Task: estimate the r2SCAN+rVV10 result for bis(N,N'-diisopropylacetamidinato)cobalt adsorbed on pristine Cu(111) (supercell area of 1.48 nm²) (remark: a lower, reacted state exists; the adsorbed molecule has a nearly broken bond).
Answer: shortest N–Cu distance between the molecule and the surface (N in the molecule, Cu in the surface) 2.09 Å, shortest Co–Cu distance between the molecule and the surface (Co in the molecule, Cu in the surface) 2.50 Å, maximum adsorption-induced Co–N bond stretching in the molecule 26 % and Bader net charge of the adsorbate -0.23 e